According to transition-state theory on rev-vdW-DF2//r2SCAN+rVV10, the reaction Si-H* + GeH4 → Si-GeH3* + H2 on H-capped silicon (100)-(2×1) surface, one H on each atom of the dimers (at a gas pressure of 10 Pa, in a 1.18 nm² simulation cell) (remark: this method missed its lab check on sticking probabilities; a lower path may exist; an upper limit; with estimated vibrations) has a log10 of net reaction events per site per second at 150 °C, disregarding competing reactions of -20.7, a log10 of net reaction events per site per second at 250 °C, disregarding competing reactions of -16.3, a log10 of net reaction events per site per second at 350 °C, disregarding competing reactions of -13.3 and a log10 of net reaction events per site per second at 450 °C, disregarding competing reactions of -11.1. At the transition-state theory on rev-vdW-DF2//r2SCAN+rVV10 level, the reaction O-H* + Hf(NO3)4 → O-Hf(NO3)3* + HNO3 at a full inhibitor layer of (dimethylamino)trimethylsilane (bound by SiMe3(NMe2) + H* → SiC3H9* + C2H7N; 2.8 per nm²) on amorphous SiO2 with 4.1 OH per nm² (1.45 nm² cell, gas at 10 Pa) (remark: not checked against measurements; one patch of a glass that a learned potential made; the slab has a lower form; with estimated vibrations) shows a log10 of net reaction events per site per second at 150 °C, disregarding competing reactions of -24.7, a log10 of net reaction events per site per second at 250 °C, disregarding competing reactions of -20.4 and a log10 of net reaction events per site per second at 350 °C, disregarding competing reactions of -17.5. At the transition-state theory on r2SCAN+rVV10 level, the reaction Hf(MeCp)2Me(OMe) → C14H19HfO* + H* (by C-H scission; Hf(MeCp)2Me(OMe) = methoxo(methyl)bis(methylcyclopentadienyl)hafnium) at a full inhibitor layer of acetic acid (bound by AcOH → C2H3O2* + ½ H2; 7.4 per nm²), less one molecule per cell, on bare W(110) slab (at a gas pressure of 10 Pa, in a 1.48 nm² simulation cell) (remark: not checked against measurements; a product has no bond to the surface, and might desorb; an unconfirmed saddle; assumes that the H is carried off; with estimated vibrations) shows a log10 of net reaction events per site per second at 150 °C, disregarding competing reactions of -24.3, a log10 of net reaction events per site per second at 250 °C, disregarding competing reactions of -20.5 and a log10 of net reaction events per site per second at 350 °C, disregarding competing reactions of -17.9. According to transition-state theory on optB88-vdW//r2SCAN+rVV10, the reaction HfCl4 → HfCl3* + Cl* at a full inhibitor layer of hexanethiol (bound by HexSH → C6H13S* + ½ H2; 6.1 per nm²) on bare Cu(111) slab (at a gas pressure of 10 Pa, in a 1.48 nm² simulation cell) (remark: not checked against measurements; a product has no bond to the surface, and might desorb; an inhibitor lifts off the surface, over an unknown barrier; from a constrained structure, not a true saddle; includes a rearrangement of the surface; the inhibitors move aside, over an unknown barrier; the product can fall back, so it assumes a further step that takes 1 s; the top may be a constrained point on the way into the layer; with estimated vibrations) has a log10 of net reaction events per site per second at 150 °C, disregarding competing reactions of -19.3, a log10 of net reaction events per site per second at 250 °C, disregarding competing reactions of -17.7 and a log10 of net reaction events per site per second at 350 °C, disregarding competing reactions of -16.7. At the transition-state theory on rev-vdW-DF2//r2SCAN+rVV10 level, the reaction iPrOH → C3H7O* + H* (by C-H scission; iPrOH = isopropanol) on bare Mo(110) (1.12 nm² cell, gas at 10 Pa) (remark: this method missed its lab check on sticking probabilities; assumes that the H is carried off; with estimated vibrations) shows a log10 of net reaction events per site per second at 150 °C, disregarding competing reactions of 4.5, a log10 of net reaction events per site per second at 250 °C, disregarding competing reactions of 4.2, a log10 of net reaction events per site per second at 350 °C, disregarding competing reactions of 3.8 and a log10 of net reaction events per site per second at 450 °C, disregarding competing reactions of 3.4. According to transition-state theory on optB88-vdW//r2SCAN+rVV10, the reaction RuCpEt(CO)2 → Ru(C5H5)Et(CO)* + CO* (RuCpEt(CO)2 = dicarbonyl(cyclopentadienyl)(ethyl)ruthenium) at a full inhibitor layer of aniline (bound by aniline → C6H6N* + ½ H2; 1.9 per nm²), less one molecule per cell, on bare Ru(0001) slab (at a gas pressure of 10 Pa, in a 1.57 nm² simulation cell) (remark: not checked against measurements; with estimated vibrations) has a log10 of net reaction events per site per second at 150 °C, disregarding competing reactions of 4.2, a log10 of net reaction events per site per second at 250 °C, disregarding competing reactions of 4.1 and a log10 of net reaction events per site per second at 350 °C, disregarding competing reactions of 3.8. According to transition-state theory on rev-vdW-DF2//r2SCAN+rVV10, the reaction [C4H9O3P]H* + MoF6 → [C4H9O3P]MoF5* + HF at a full inhibitor layer of butylphosphonic acid (bound by BuPO3H2 → PC4H10O3* + ½ H2; 5.6 per nm²), less one molecule per cell, on bare TiN(100) (1.78 nm² cell, gas at 10 Pa) (remark: not checked against measurements; from a constrained structure, not a true saddle; other bonds change too; the adsorbed precursor is ionized, so this holds only at about one per cell; the top may be a constrained point on the way into the layer; with estimated vibrations) has a log10 of net reaction events per site per second at 250 °C, disregarding competing reactions of 4.2, a log10 of net reaction events per site per second at 400 °C, disregarding competing reactions of 4.1 and a log10 of net reaction events per site per second at 550 °C, disregarding competing reactions of 4.1. At the transition-state theory on HSE06-D3(BJ)//r2SCAN+rVV10 level, the reaction N-H* + Mo(MeCp)(CO)2(NO) → N-Mo(CO)2(NO)* + MeCpH (Mo(MeCp)(CO)2(NO) = dicarbonyl(methylcyclopentadienyl)(nitrosyl)molybdenum) on AlN(0001) fully covered by NH2 and NH3 in a 3:1 ratio, one per top Al site (at a gas pressure of 10 Pa, in a 1.00 nm² simulation cell) (remark: r2SCAN+rVV10 missed its lab check on sticking probabilities; a higher saddle may lie on the way; the polar slab has an unscreened field; with estimated vibrations) shows a log10 of net reaction events per site per second at 150 °C, disregarding competing reactions of -27.8, a log10 of net reaction events per site per second at 250 °C, disregarding competing reactions of -22.7, a log10 of net reaction events per site per second at 350 °C, disregarding competing reactions of -19.2 and a log10 of net reaction events per site per second at 450 °C, disregarding competing reactions of -16.6. At the transition-state theory on rev-vdW-DF2//r2SCAN+rVV10 level, the reaction GeH4 → GeH3* + H* (with the H going to the surface's O) on amorphous HfO2 with 6.7 OH per nm² (1.19 nm² cell, gas at 10 Pa) (remark: this method missed its lab check on sticking probabilities; a by-product's leaving isn't counted; one patch of a glass that a learned potential made; other bonds change too; the product can fall back, so it assumes a further step that takes 1 s; with estimated vibrations) shows a log10 of net reaction events per site per second at 150 °C, disregarding competing reactions of -19.0, a log10 of net reaction events per site per second at 250 °C, disregarding competing reactions of -18.0, a log10 of net reaction events per site per second at 350 °C, disregarding competing reactions of -17.2 and a log10 of net reaction events per site per second at 450 °C, disregarding competing reactions of -16.7. At the transition-state theory on optB88-vdW//r2SCAN+rVV10 level, the reaction [C6H5S]* + MoO2Cl2 → Cl* + [C6H5S]MoO2Cl at a full inhibitor layer of benzenethiol (bound by PhSH + OH* → C6H5S* + H2O; 2.7 per nm²) on non-crystalline Al2O3 with 7.2 surface OH groups per square nanometer (at a gas pressure of 10 Pa, in a 1.11 nm² simulation cell) (remark: not checked against measurements; from a constrained structure, not a true saddle; one patch of a glass that a learned potential made; the slab has a lower form; with estimated vibrations) shows a log10 of net reaction events per site per second at 250 °C, disregarding competing reactions of 4.2, a log10 of net reaction events per site per second at 400 °C, disregarding competing reactions of 4.2 and a log10 of net reaction events per site per second at 550 °C, disregarding competing reactions of 4.1. According to transition-state theory on ωB97M-V//r2SCAN+rVV10, the reaction O-H* + Ru(EtCp)2 → O-Ru(EtCp)* + EtCpH (Ru(EtCp)2 = bis(ethylcyclopentadienyl)ruthenium) at a full inhibitor layer of trimethoxy(propyl)silane (bound by Si(nPr)(OMe)3 + H* → SiC5H13O2* + CH4O; 1.6 per nm²), less one molecule per cell, on non-crystalline Ta2O5 with 4.7 surface OH groups per square nanometer (at a gas pressure of 10 Pa, in a 1.27 nm² simulation cell) (remark: not checked against measurements; from a constrained structure, not a true saddle; one patch of a glass that a learned potential made; the product can fall back, so it assumes a further step that takes 1 s; the slab has a lower form; with estimated vibrations) has a log10 of net reaction events per site per second at 150 °C, disregarding competing reactions of -12.0, a log10 of net reaction events per site per second at 250 °C, disregarding competing reactions of -10.6 and a log10 of net reaction events per site per second at 350 °C, disregarding competing reactions of -8.2. At the transition-state theory on HSE06-D3(BJ)//r2SCAN+rVV10 level, the reaction [C5HF6O2]* + Hf(NMe2)4 → NMe2* + [C5HF6O2]Hf(NMe2)3 (Hf(NMe2)4 = tetrakis(dimethylamido)hafnium) at a full inhibitor layer of hexafluoroacetylacetone (enol) (bound by Hhfac + NH2* → C5HO2F6* + NH3; 1.7 per nm²) on amorphous Si3N4 surface with 4.3 NH2 nm⁻² and 4.3 NH nm⁻² (at a gas pressure of 10 Pa, in a 1.16 nm² simulation cell) (remark: not checked against measurements; its edge-sharing tetrahedra may be unusually reactive; one patch of a glass that a learned potential made; the slab has a lower form; with estimated vibrations) shows a log10 of net reaction events per site per second at 150 °C, disregarding competing reactions of -28.9, a log10 of net reaction events per site per second at 250 °C, disregarding competing reactions of -24.6 and a log10 of net reaction events per site per second at 350 °C, disregarding competing reactions of -21.7. According to transition-state theory on r2SCAN+rVV10, the reaction Hf(NMe2)4 → Hf(NMe2)3* + NMe2* (Hf(NMe2)4 = tetrakis(dimethylamido)hafnium) at a full inhibitor layer of bis(dimethylamino)dimethylsilane (bound by SiMe2(NMe2)2 + H* → SiC4H12N* + C2H7N; 1.4 per nm²) on Cu2O(100) with 5.6 bridging OH per nm² (a model of copper's native oxide) (1.43 nm² cell, gas at 10 Pa) (remark: not checked against measurements; from a constrained structure, not a true saddle; in the adsorbed product the ligand only bridges to the surface; the product can fall back, so it assumes a further step that takes 1 s; with estimated vibrations) has a log10 of net reaction events per site per second at 150 °C, disregarding competing reactions of -27.2, a log10 of net reaction events per site per second at 250 °C, disregarding competing reactions of -25.6 and a log10 of net reaction events per site per second at 350 °C, disregarding competing reactions of -24.4. According to transition-state theory on HSE06-D3(BJ)//r2SCAN+rVV10, the reaction O-H* + MoO2Cl2 → O-MoO2Cl* + HCl at a full inhibitor layer of acetylacetone (enol) (bound by Hacac + OH* → C5H7O2* + H2O; 3.0 per nm²), less one molecule per cell, on hydroxylated monoclinic ZrO2(-111), with 4.5 bridging OH per nm² (1.33 nm² cell, gas at 10 Pa) (remark: not checked against measurements; from a constrained structure, not a true saddle; the reference layer relaxed to a lower form; with estimated vibrations) has a log10 of net reaction events per site per second at 250 °C, disregarding competing reactions of 4.2, a log10 of net reaction events per site per second at 400 °C, disregarding competing reactions of 4.2 and a log10 of net reaction events per site per second at 550 °C, disregarding competing reactions of 4.1. According to transition-state theory on rev-vdW-DF2//r2SCAN+rVV10, the reaction MoO2Cl2 → MoO2Cl* + Cl* on bare C54-TiSi2(001) (1.57 nm² cell, gas at 10 Pa) (remark: this method missed its lab check on sticking probabilities; no saddle was found; other bonds change too; the product can fall back, so it assumes a further step that takes 1 s; the slab has a lower form) has a log10 of net reaction events per site per second at 150 °C, disregarding competing reactions of 0.2, a log10 of net reaction events per site per second at 250 °C, disregarding competing reactions of 0.3, a log10 of net reaction events per site per second at 350 °C, disregarding competing reactions of 0.4 and a log10 of net reaction events per site per second at 450 °C, disregarding competing reactions of 0.5. At the transition-state theory on ωB97M-V//r2SCAN+rVV10 level, the reaction Ge2H6 → GeH2(GeH3)* + H* (opening one of the surface's Si-Ge bonds) on H-covered Si0.5Ge0.5(100)-(2×1) in which both atoms of every dimer carry one H each (at a gas pressure of 10 Pa, in a 1.22 nm² simulation cell) (remark: r2SCAN+rVV10 missed its lab check on sticking probabilities; one random arrangement of the alloy; with estimated vibrations) shows a log10 of net reaction events per site per second at 150 °C, disregarding competing reactions of -19.7, a log10 of net reaction events per site per second at 250 °C, disregarding competing reactions of -15.8, a log10 of net reaction events per site per second at 350 °C, disregarding competing reactions of -13.0 and a log10 of net reaction events per site per second at 450 °C, disregarding competing reactions of -11.1. At the transition-state theory on ωB97M-V//r2SCAN+rVV10 level, the reaction OH* + H2 → H* + H2O on amorphous MoO3 with 4.1 OH per nm² (a model of molybdenum's native oxide) (1.46 nm² cell, gas at 10 Pa) (remark: r2SCAN+rVV10 missed its lab check on barriers; a higher saddle may lie on the way; a lower path may exist; one patch of a glass that a learned potential made; other bonds change too) shows a log10 of net reaction events per site per second at 150 °C, disregarding competing reactions of -18.0, a log10 of net reaction events per site per second at 250 °C, disregarding competing reactions of -13.3, a log10 of net reaction events per site per second at 350 °C, disregarding competing reactions of -10.2 and a log10 of net reaction events per site per second at 450 °C, disregarding competing reactions of -8.1. At the transition-state theory on optB88-vdW//r2SCAN+rVV10 level, the reaction aniline → C6H6N* + H* (by C-H scission) on bare Ta(110) slab (at a gas pressure of 10 Pa, in a 1.23 nm² simulation cell) (remark: r2SCAN+rVV10 missed its lab check on sticking probabilities) shows a log10 of net reaction events per site per second at 150 °C, disregarding competing reactions of 4.4, a log10 of net reaction events per site per second at 250 °C, disregarding competing reactions of 4.4, a log10 of net reaction events per site per second at 350 °C, disregarding competing reactions of 4.3 and a log10 of net reaction events per site per second at 450 °C, disregarding competing reactions of 4.3. At the transition-state theory on r2SCAN+rVV10 level, the reaction O-H* + Hf(NMe2)4 → O-Hf(NMe2)3* + HNMe2 (Hf(NMe2)4 = tetrakis(dimethylamido)hafnium) at a full inhibitor layer of pyridine (bound by pyridine + H* → C5H6N*; 1.4 per nm²) on non-crystalline TiO2 with 4.1 surface OH groups per square nanometer (at a gas pressure of 10 Pa, in a 1.46 nm² simulation cell) (remark: not checked against measurements; from a constrained structure, not a true saddle; includes a rearrangement of the surface; one patch of a glass that a learned potential made; the reference layer relaxed to a lower form; with estimated vibrations) shows a log10 of net reaction events per site per second at 150 °C, disregarding competing reactions of 4.1, a log10 of net reaction events per site per second at 250 °C, disregarding competing reactions of 4.1 and a log10 of net reaction events per site per second at 350 °C, disregarding competing reactions of 3.8.